Simulation summary

[HSE06 on r2SCAN geometries] InGaZnO4 with an amorphous structure, O atom (bonded to 1 In, 1 Ga and 2 Zn; to 1 In, 1 Ga and 1 Zn without the defect; 2.80 Å from the defect) at interstitial H (charge -1; as a hydroxyl; nearest metals Ga at 2.4 Å, Ga at 2.6 Å, Zn at 2.9 Å, In at 2.9 Å and Zn at 3.0 Å) (remark: such values missed their lab check; a learned potential made the glass; it may ionize in a larger cell; metals trap two of the electrons, and in HSE06 such forms are almost never as stable as charge +1; includes a lasting rearrangement of the glass): NQCC C_Q for ¹⁷O = 2.61 MHz
[transition-state theory on RPBE//r2SCAN+rVV10] clean Si(001)-(2×1) apart from the reaction site, reaction OH* → O* + H* (decomposition of an adsorbed fragment; the group's H moves to a surface Si atom that is two bonds from its site, and its O atom bonds to a surface Si atom that is bonded to its site) at the two atoms of one dimer (Si-OH and Si-H), 2.36 nm² simulation cell (remark: r2SCAN+rVV10 missed its lab check on barriers; a spin crossing wasn't calculated; its electronic state is in doubt): base-10 logarithm of the rate constant (s⁻¹) at 400 °C, with the start of the path as the reference state = 1.6, base-10 logarithm of the rate constant (s⁻¹) at 600 °C, with the start of the path as the reference state = 4.1, base-10 logarithm of the rate constant (s⁻¹) at 800 °C, with the start of the path as the reference state = 5.7, base-10 logarithm of the rate constant (s⁻¹) at 1000 °C, with the start of the path as the reference state = 6.8